Simulation summary

Compound & Symmetry & System & Functional & Remark & Result \\
\hline
unimolecular decomposition IrO$_{2}$(OH)$_{2}$⁻ → O + IrO(OH)$_{2}$⁻ in vacuum & - & - & ωB97M-V//ωB97X-D3(BJ) & not checked against measurements; unsure, as CCSD(T) disagrees; a ground state's spin is unsure & 0 K dissociation energy 4.08 eV \\
Be$_{2}$Ta$_{3}$ & No. 127 & r2SCAN structure & r²SCAN + SOC + Boltzmann transport with a constant mean free path & the same calculation in r2SCAN missed its lab check & normal Hall coefficient at 295 K (low field along a, negative for n-type conduction) 0.852 ×10⁻¹⁰ m³/C; 295 K low-field ordinary Hall coefficient (B along c, electrons negative, holes positive) 2.63 ×10⁻¹⁰ m³/C; ordinary Hall effect (OHE) coefficient averaged over orientations at 295 K (weak field, negative for electrons) 1.45 ×10⁻¹⁰ m³/C \\
InGaZnO$_{4}$ (amorphous, quench rate = 270 K/ps) & - & O atom (bonded to 2 In and 2 Zn; 2.88 Å from the defect) at an O vacancy (charge 0; the missing O was bonded to 1 In, 1 Ga and 2 Zn; nearest metals Zn at 1.8 Å, Ga at 1.9 Å, In at 2.0 Å, Zn at 2.5 Å and Zn at 3.7 Å) & HSE06 on r²SCAN geometries & such values missed their lab check; a learned potential made the glass & ¹⁷O C_Q 2.05 MHz \\
gas-phase reaction InH2(CF3) → InH(CF3) + H & - & - & ωB97M-V//PBE0-D3(BJ) & not checked against measurements & bond dissociation enthalpy, ΔH_298 300.7 kJ mol⁻¹; Gibbs free energy of reaction at 298 K and 1 bar 267 kJ mol⁻¹; Gibbs free energy of reaction at 500 K and 1 bar 244 kJ mol⁻¹; Gibbs free energy of reaction at 700 K and 1 bar 221 kJ mol⁻¹ \\